Calculated properties

[r2SCAN] intermetallic SmZn2Al2 in I4/mmm, #139: L* = 79, CIE 1976 a* coordinate = 2, CIELAB yellow-blue coordinate b* = -2, CIE 1976 a,b chroma = 3
[HSE06] Pd5Te8Se2 in Cm, #8: calculated Eg = 0.00 eV
[r2SCAN] CaCu8Zn4 in I4/mmm: number of electrons in occupied 3d states per Cu atom = 9.8, occupied Cu 3d band center relative to the Fermi level = -3.08 eV, number of electrons in occupied 3d states per Zn atom = 10, occupied Zn 3d band center relative to the Fermi level = -7.72 eV
[r2SCAN] ZrTiW in Imma: Drude plasma frequency = 3.40 eV, rms Fermi velocity ⟨v_F²⟩^(1/2) = 2.58 ×10⁵ m/s, ρ0λ product = 11.8 ×10⁻¹⁶ Ω m², lowest Drude plasma frequency = 2.99 eV, plasma frequency along the direction where it is highest = 3.94 eV, resistivity–mean free path product along the best axis = 9.18 ×10⁻¹⁶ Ω m²
[r2SCAN+rVV10] La4ZnSe3 in I4/mmm: shear elastic modulus = 35.2 GPa, tensile modulus = 89.9 GPa, Poisson's ratio (μ) = 0.28, density = 6.22 g/cm^3, B = 67.0 GPa, elastic anisotropy (universal index) = 1.8
[r2SCAN] intermetallic Y3CuAu3 in Imm2, #44: number of electrons in occupied 4d states per Y atom = 2.1, occupied Y 4d band center relative to the Fermi level = -2.42 eV, number of electrons in occupied 3d states per Cu atom = 9.7, occupied Cu 3d band center relative to the Fermi level = -3.03 eV, number of electrons in occupied 5d states per Au atom = 9.6, occupied Au 5d band center relative to the Fermi level = -5.15 eV
[r2SCAN] intermetallic Mg2Pt4Al3 in Cmce, #64: ratio of absorption cross-section to particle volume for a small sphere suspended in water at wavelengths of 400 to 700 nm = 21 μm²/μm³, ratio of absorption cross-section to particle volume for a small sphere suspended in water at wavelengths of 700 to 1350 nm = 3.9 μm²/μm³
[r2SCAN shifted to the HSE06 gap] Pb2CN2Cl2 in C2/m, #12: direct absorption onset at α = 1 μm⁻¹ = 3.98 eV, calculated absorption onset energy minus bandgap = 0.74 eV, direct absorption onset at α = 10 μm⁻¹ = 4.29 eV, direct-transition absorption coefficient α(589 nm) = 0.00 per μm, theoretical maximum power conversion efficiency of a 0.5 μm thick solar cell from direct absorption = 0.4 %
[r2SCAN+rVV10] rubidium barium protactinium sulfide RbBa2PaS5 in Immm, #71: dNN(Pa–S) = 2.59 Å, dNN(Ba–S) = 3.08 Å, dNN(Rb–S) = 3.80 Å
[r2SCAN] Ru4Rh5 in I4/mmm: ⟨V_Bader⟩(Ru) = 13.3 Å³, ⟨V_Bader⟩(Rh) = 13.9 Å³
[r2SCAN+rVV10 shifted to the HSE06 gap] HgGeSe in P3m1, #156: no(589 nm) = 4.85, refractive index along the c axis at 589 nm = 4.47
[r2SCAN] intermetallic Zr2RuPt5 in Pbam, #55: real part ε1 of the complex permittivity for 633 nm light = 16, imaginary part of the dielectric function at 633 nm = 26
[r2SCAN] intermetallic PdGaAl in F-43m, #216: average Bader charge of Pd = -2.05 e, average Bader charge of Ga = 0.31 e, average Bader charge of Al = 1.75 e
[r2SCAN] ZrZnAl in Imma: ⟨V_Bader⟩(Zr) = 17.0 Å³, ⟨V_Bader⟩(Zn) = 18.6 Å³, ⟨V_Bader⟩(Al) = 15.4 Å³
[r2SCAN] intermetallic Ta2FeCo in Amm2, #38: zz component of the Fe electric-field-gradient tensor in its principal axis system = 4.56 ×10²¹ V/m², EFG asymmetry parameter η at the Fe site = 0.89, zz component of the Co electric-field-gradient tensor in its principal axis system = 6.47 ×10²¹ V/m², EFG asymmetry parameter η at the Co site = 0.75, absolute value of eQV_zz/h at the cobalt nucleus = 65.7 MHz, highest ν_NQR(Co) = 13.2 MHz
[r2SCAN+rVV10] ScH2Br in R-3m, #166: hole eff. mass (ab plane) = 0.072 mₑ, hole effective mass along the c axis = 16 mₑ